Calculated properties

Crystal; Symmetry; Method; Modulus of rigidity (G) [GPa]; Young's modulus E [GPa]; Poisson's ratio; Crystal density [g/cc]; Bulk modulus [GPa]; Universal anisotropic index
LaY2Pd4Ga2; C2/m; r2SCAN; 26.4; 72.5; 0.37; 7.81; 95.4; 0.56
MgZn2-type LuRe2; -; r2SCAN; 71.7; 195; 0.36; 16.9; 228; 0.25
HgZrF6; Fm-3m; r2SCAN; 14.2; 39.9; 0.41; 4.23; 71.0; 11
La3AgGa; Cmcm; r2SCAN; 18.4; 47.5; 0.29; 6.64; 37.0; 0.98
GdPtSi; I4_1md; r2SCAN; 44.2; 119; 0.35; 10.3; 127; 0.09
Nb2Co2Pt; P4/mbm; r2SCAN; 108; 279; 0.29; 11.7; 224; 0.18
Er2Mo3O10(SeO3)2·H2O; P2_1/m; r2SCAN; 40.7; 104; 0.28; 5.23; 78.0; 0.60
Y4SnCBi; Cmcm; r2SCAN; 39.9; 100; 0.26; 6.25; 69.2; 0.93
ScHfZr4Ge4; P4/m; r2SCAN; 85.1; 208; 0.22; 7.52; 126; 0.18
PtAuBi2; P-3m1; r2SCAN+rVV10; 21.8; 60.9; 0.40; 14; 99.5; 0.80
Ta2Ir2AlSb; I-42d; r2SCAN; 87.5; 229; 0.31; 13.1; 199; 0.09
NdNi4Cd; F-43m; r2SCAN; 57.5; 151; 0.31; 9.26; 136; 0.11
Hf3CoN; Cmcm; r2SCAN; 107; 268; 0.25; 13.1; 180; 0.14
Li3Ni2SbO6; C2/m; r2SCAN+U; 71.2; 179; 0.26; 5.27; 119; 1.2
Ge2TeS2; Cc; r2SCAN+rVV10; 4.6; 11.5; 0.24; 3.44; 4.9; 14
CaRuO4; P-1; r2SCAN; 40.4; 104; 0.29; 4.45; 80.2; 0.60